Simulation summary

1. K2Na2SSe in P4mm: PBEsol bulk modulus 24 GPa
2. Fe2P-type Pd$_2$Ge: HSE06 density of states within about 0.2 eV of the Fermi level 0.190 states/eV per atom
3. orthorhombic Hf$_2$CN in Pmma: r2SCAN density of states within about 0.2 eV of the Fermi level 0.340 states/eV per atom
4. orthorhombic HfWB$_2$ in Amm2: PBEsol volume 11.2 Å³ per atom